First-principles data

At the DFT (r2SCAN) level, B2 rhodium aluminide (Pm3̄m) (under biaxial strain of +2% in the (111) plane) shows a lattice parameter a of 3.005 angstrom, a density of 7.954 g/cm^3, a mean NN distance of 2.545 angstrom, a shortest Al–neighbor distance in the first coordination shell of 2.545 angstrom, a longest Al bond length in the first coordination shell of 2.621 angstrom and a relative change in the (111) interplanar spacing of -1.294 %. As measured, unstrained RhAl (B2, Pm-3m) has a = 2.981 Å. As measured, unstrained RhAl (Pm-3m) has a density of 8.1 g/cm³ (X-ray).

According to MACE-MPA-0 (machine-learned potential), PbSc₂GeO₆ (R3) has a cell volume per atom of 12.7 Å^3/atom.

According to DFT-PBEsol, AuCu3-type YTl₃ (Pm3̄m) (remark: without LO-TO splitting) has a highest Γ-point phonon frequency of 128 cm^-1.

At the PET-OMat-S (machine-learned potential) level, Sr2PCl (R-3m) (remark: without LO-TO splitting) shows a highest Γ-point phonon frequency of 236 cm^-1.